Calculated properties

CuAu-ordered AgInSe₂, (110)-plane biaxial strain: +1.5% by LDA → elastic strain energy 1.404 meV/atom, half-trace of the in-plane stress tensor (compression negative) 0.601 GPa
AlSc₃O₆ in R3, uniaxial [0001] strain of -3% by rigid-ion Morse (force field) → elastic strain energy 7.647 meV/atom, uniaxial tensile stress (negative in compression) -7.390 GPa
SiC in Pmm2, +2.4% biaxial strain in the (010) plane, other dimensions held by GGA-PBE (remark: doubtful) → elastic strain energy 15.41 meV/atom
Ga₂SeS in P3m1, uniaxial [11̄00] strain of +2% by SevenNet-l3i5+D3(BJ) (machine-learned potential) → elastic strain energy 2.045 meV/atom, uniaxial tensile stress (negative in compression) 1.429 GPa
C54-TiSi₂, (001)-plane biaxial strain: +2.4% by PET-OMAD-S (machine-learned potential) → elastic strain energy 13.45 meV/atom, half-trace of the in-plane stress tensor (compression negative) 6.226 GPa
M'-type YTaO₄, (001) in-plane biaxial strain of -2.25%, no out-of-plane cell relaxation by GGA-PBEsol (remark: doubtful) → elastic strain energy 15.33 meV/atom
Rb₃TiF₇ in P4/mbm, (001)-plane biaxial strain: +1% by GGA-PBE → elastic strain energy 0.046 meV/atom, half-trace of the in-plane stress tensor (compression negative) 0.300 GPa
ZrTi₃N₄ in R3̄m, (0001) in-plane biaxial strain of +1.6%, no out-of-plane cell relaxation by GFN1-xTB (tight binding) → elastic strain energy 9.143 meV/atom, half-trace of the in-plane stress tensor (compression negative) 8.133 GPa
Y₂CdP₂Br₂ in R3m, (0001)-plane biaxial strain: -1.5% by r²SCAN → elastic strain energy 4.082 meV/atom, half-trace of the in-plane stress tensor (compression negative) -1.432 GPa
MnTiO₄ in Cmmm, (100) in-plane biaxial strain of +2.4%, no out-of-plane cell relaxation by CHGNet 0.3.0 (machine-learned potential) → elastic strain energy 13.85 meV/atom, half-trace of the in-plane stress tensor (compression negative) 8.931 GPa
CoNi₄Cu₅ in P6̄m2, (0001)-plane biaxial strain: +3% by EAM (force field) → elastic strain energy 18.29 meV/atom, half-trace of the in-plane stress tensor (compression negative) 7.685 GPa
TiTa₂NbC₄ in P2/m, (001)-plane biaxial strain: +1.5% by PET-MAD-S 1.6 (machine-learned potential) → elastic strain energy 6.624 meV/atom, half-trace of the in-plane stress tensor (compression negative) 6.449 GPa